According to LAK on r²SCAN+rVV10 geometries, HfS2 (P-3m1) with Nb on 2.08% of the Hf sites (3.1×10²⁰ cm⁻³) (bulk layered crystal, periodic array of neutral dopants, at the undoped r2SCAN+rVV10 lattice, site symmetry 2/m, no spin-orbit coupling) (remark: not checked against measurements; another form is close in energy, and other methods may prefer it) has a calculated mean energy of the lowest majority-spin Nb d level in the gap above the valence band edge of 0.76 eV, a calculated bottom of the lowest majority-spin Nb d level in the gap (above the valence band edge) of 0.68 eV, a calculated maximum energy of the lowest majority-spin Nb d band in the gap relative to the valence band maximum of 0.80 eV, an occupation of the lowest majority-spin Nb d level in the band gap of 100 % and a share on Nb of the lowest majority-spin Nb d level in the gap of 62 %.